First-principles data

| Compound | Symmetry | System | Method | Remark | Result |
|---|---|---|---|---|---|
| amorphous InGaZnO_x (In/Ga/Zn molar ratio 2/1/1) | - | In atom (bonded to 6 O; 3.84 Å from the defect) at an O vacancy holding one H (charge -1; as H on metal; the missing O was bonded to 2 In and 2 Zn; nearest metals Zn at 1.5 Å, Zn at 2.1 Å, In at 2.5 Å, In at 2.5 Å and In at 2.9 Å) | HSE06 on r2SCAN geometries | such values missed their lab check, which had only other elements; a learned potential made the glass; it may ionize in a larger cell; metals trap two of the electrons, and in HSE06 such forms are almost never as stable as charge +1; includes a lasting rearrangement of the glass | quadrupole coupling constant C_Q of ¹¹⁵In 279 MHz |
| gallium mononitride | - | Pt at the Ga position, charge state 0, 3 unpaired spins, defect concentration 1e20 cm⁻³ | r2SCAN + T-matrix and Boltzmann transport | this method missed its lab check; leaves out scattering by the defect's spin or reorientation | mean phonon-defect scattering rate at 1 THz (mass perturbation only) 0.17 ns⁻¹; mean phonon-defect scattering rate at 1.5 THz (mass perturbation only) 1.1 ns⁻¹; mean phonon-defect scattering rate at 2 THz (mass perturbation only) 5.0 ns⁻¹; mean phonon-defect scattering rate at 3 THz (mass perturbation only) 100 ns⁻¹; mean phonon-defect scattering rate at 4 THz (mass perturbation only) 75 ns⁻¹; mean phonon-defect scattering rate at 6 THz (mass perturbation only) 33 ns⁻¹ |
| Cl at the Mo(110)/TaN(0001) coincidence interface with Ta-terminated WC-type TaN | - | solute substitution for Mo at a distance of 0.6 Å from the interface plane, one solute per 1.05 nm², 15:14 surface-cell coincidence, 0.4° rotation, strain on TaN 1.4% and -0.7% | DFT-r2SCAN | not checked against measurements; an idealized interface, with no sites tried inside the TaN | solute segregation energy, referenced to a substitutional site in bulk Mo (negative values favour segregation) -0.66 eV |
| perovskite-phase SrTiO3 with La occupying 1 of the Sr sites and Al occupying 1 of the Ti sites in 4 formula units | - | most energetically favorable configuration examined, (001) film with +1% biaxial misfit strain, symmetry P1 | DFT-PBEsol | not checked against measurements; for one orientation of the dopants | energy of the strained cell relative to the stress-free cell 17.0 meV per formula unit; avg. in-plane stress (tensile +, compressive −) 3.5 GPa |
| *CH3CCHC → *CH2CCHC + *H on the Ni/Si-terminated NiSi(111) facet | - | - | rev-vdW-DF2 | not checked against measurements | reaction energy at infinite separation of the adsorbed species 0.15 eV |
| RuSi | Pm-3m | O trapped at a vacancy of Si, O next to 1 Si | DFT-r2SCAN | - | q_Bader(O) -1.38 e; QTAIM atomic basin volume of O 9.8 Å^3 |
| bare TiN(100) | - | reaction Ru(tmm)(CO)3 → Ru(tmm)(CO)2* + CO* (Ru(tmm)(CO)3 = tricarbonyl(trimethylenemethane)ruthenium) at a full inhibitor layer of CF3COOH (bound by CF3COOH → C2O2F3* + ½ H2; 5.6 per nm²), 1.78 nm² cell, gas at 10 Pa | transition-state theory on r2SCAN+rVV10 | not checked against measurements; from a constrained structure, not a true saddle; its electronic state is in doubt; with estimated vibrations | Arrhenius activation energy of the surface reaction starting from the adsorbed state at 250 °C 5.60 eV; log10 of the pre-exponential factor for the reaction from the adsorbed state in s⁻¹ at 250 °C 11.3; common logarithm of the forward reaction rate coefficient (per second, from the adsorbed state) at 250 °C -42.7 |
| reaction Rh(cod)(Cp)* → Rh(cyclo[CH2CH2CHCHCH2CHCHCH])(Cp)* + H* on Rh(111) precovered with 5.1 H per nm² | - | 1.57 nm² cell, cod: 1,5-cyclooctadiene | rev-vdW-DF2 | - | r(C···H) of the scissile bond in the transition structure 1.53 Å; abs(ν_imag) at the TS, rigid slab 829 1/cm; transition-state net Bader charge of the adsorbate 0.18 e; ZPVE correction to the forward barrier height -0.15 eV |
| amorphous In-Ga-Zn oxide (In:Ga:Zn = 1:3:2) | - | Ga atom (bonded to 4 O; 3.44 Å from the defect) at an O vacancy (charge 0; the missing O was bonded to 1 In, 1 Ga and 2 Zn; nearest metals Ga at 1.5 Å, Zn at 1.5 Å, Zn at 2.3 Å, In at 2.7 Å and Ga at 3.4 Å) | LAK on r2SCAN geometries | such values missed their lab check; a learned potential made the glass; the sign means little, as η is near 1 | ⁷¹Ga quadrupolar coupling constant C_Q 16.3 MHz |
| B2 RhLu | - | r²SCAN geometry | LAK + Boltzmann transport with a constant mean free path | the same calculation in r2SCAN missed its lab check; the mean Hall coefficient's sign depends on the scattering that is assumed | Hall carrier concentration nH at 295 K (from the magnitude of the mean RH) 11.0 ×10²² cm⁻³; Hall mobility at 295 K normalized to a 1 nm mean free path 0.351 cm²/Vs |
| cubic boron monoarsenide | No. 216 | O at the As position, q = +1, O relaxed off-site, no electron–phonon scattering, defect density 1e20 cm⁻³ | PBEsol (partly with r2SCAN force constants) + T-matrix and Boltzmann transport | the same calculation in r2SCAN missed its lab check on dopants that give free carriers; from a small supercell, whose images affect the defect strongly | phonon thermal conductivity degradation (T = 300 K) 92 %; increase in inverse thermal conductivity at 300 K 9.7 m K/kW |
| amorphous Ga2O3 network | - | one He atom, single-cell bottleneck in a ring containing 5 gallium and 5 oxygen atoms, center-to-nearest-atom distance 1.7 Å in the pristine glass, closest approach 1.98 Å between He and O | rev-vdW-DF2 on r2SCAN+rVV10 geometries | not checked against measurements; a learned potential made the glass | overall permeation barrier along the optimal minimum-energy path (MEP) through the glass, referenced to the isolated gas species 1.31 eV; diffusion barrier (highest point on the lowest-barrier path through the glass, relative to the lowest-energy site) 1.03 eV |
| the aqueous reaction HF + Si(SiH3)(OSiH3)3 → SiF(SiH3)(OSiH3)2 + SiH3(OH) | - | undissociated molecules at 1 mol/L in pure water, no explicit solvent | ωB97M-V/C-PCM//B3LYP-D4 | checked against only a few measurements | change in Gibbs energy on reaction at 25 °C -24.5 kJ mol⁻¹ |
| Ir(111) with a quarter monolayer of O adsorbed at fcc hollows in a (2×2) pattern | - | C atom (bonded to 3 H and N; C-N 1.46 Å) of intact adsorbed SiMe3(NMe2), coverage 0.98 × 10¹⁴ cm⁻² | PBEsol ΔSCF on r2SCAN+rVV10 geometries | its lab check passed, but had no case like this; at best metastable, as a reacted form is lower | carbon 1s electron binding energy below the Fermi level after calibration against a single experimental peak 285.29 eV |
| SiH2(NMe2)2 adsorbed on hydroxylated α-Al2O3(0001), with 15.3 bridging OH per nm² | - | not dissociated, surface concentration 0.73E14 cm-2 | r2SCAN+rVV10 | not checked against measurements | ΔE_ads (negative means binding) -0.68 eV |
| Ru/o-ZrO2/Ru stack in short circuit ((111)-oriented Pca2_1 film, (0001)-oriented metal) | - | thickness 6 cation layers, hcp-Ru strained to the film's in-plane lattice, single domain, abrupt interfaces, cubic fluorite as the polarization reference | PBEsol with a finer k-mesh on r2SCAN+rVV10 geometries | the same calculation in r2SCAN+rVV10 missed its lab check; includes any change in the interface's bonding | change in electron Schottky barrier height on polarization reversal (P away from minus toward the electrode) -0.19 eV |
| low-density a-InGaZnO4 model with ρ = 5.53 g·cm⁻³ | - | In atom (with a share of the trapped electrons; neighbours O at 2.09, 2.23, 2.38 and 2.40 Å; nearest metal Zn at 2.65 Å; 1.89 Å from the defect) at an O vacancy (charge 0; the missing O was bonded to 1 In, 1 Ga and 2 Zn; nearest metals In at 1.9 Å, Zn at 2.0 Å, Zn at 2.2 Å, Ga at 2.3 Å and Zn at 3.6 Å) | LAK ΔSCF on r2SCAN geometries | not checked against measurements; a learned potential made the glass | XPS chemical shift ΔEb of the In 3d level relative to its mean in the defect-free film -0.56 eV |
| F/AlN(10-10) with 19.4 F atoms nm⁻² adsorbed on the originally clean surface | - | 0.93 nm^2 surface supercell | rev-vdW-DF2//r2SCAN+rVV10 | a rebuilt layer, which a real surface needn't reach | change in the vacuum level from the unmodified surface, with potentials aligned deep in the slab 2.17 eV |
| amorphous InGaZnO_x (In/Ga/Zn molar ratio 1/1/4) | - | Zn atom (bonded to 4 O; 2.79 Å from the defect) at interstitial H (charge +1; as a hydroxyl; nearest metals Zn at 2.3 Å, Zn at 2.4 Å, Zn at 2.5 Å, Zn at 2.6 Å and In at 2.7 Å) | DFT-r2SCAN | not checked against measurements; a learned potential made the glass; without the cell's charged background, about 0.2 eV higher per unit of positive charge; with the core hole its sign may differ | Zn 1s binding energy shift in the initial-state approximation, relative to the Zn mean in the pristine film -0.47 eV; defect-induced initial-state shift in the Zn 1s binding energy of the same atom 0.05 eV |
| molybdenum | - | B_i migration, path: the lowest for long-range travel | RPBE | the same calculation in PBEsol missed its lab check | lowest eigenvalue of the saddle-point elastic dipole tensor relative to the orientation-averaged ground state (positive for lattice expansion) -9.9 eV; intermediate principal value of the saddle-point elastic dipole tensor relative to the orientation-averaged ground state (positive = expansive) 6.5 eV; highest principal value of the activation elastic dipole tensor (saddle point minus orientation-averaged ground state, positive for expansion) 6.5 eV |
| one Pt atom on free-standing monolayer 1H-TaS2 with one Ta vacancy | - | at the transition state for passing through | rev-vdW-DF2 | - | sheet distortion energy (E_dist) 0.57 eV |
| dissociative electron attachment to gas-phase Ni(PF3)2 producing Ni(PF3)⁻ and PF3 | - | - | r2SCAN-D4//ωB97X-D3(BJ) | not checked against measurements | Eth (thermochemical, 0 K) 0.89 eV |
| the gas-phase reaction InMe2(iBu) → InMe2 + iBu | - | - | ωB97M(2)//PBE0-D3(BJ) | not checked against measurements | bond dissociation enthalpy, ΔH_298 258.7 kJ mol⁻¹ |
| gas-phase dissociation TiCl3(acac) → TiCl3 + acac | - | acac: acetylacetonato | r2SCAN-D4//ωB97X-D3(BJ) | not checked against measurements | BDE at 0 K 4.07 eV |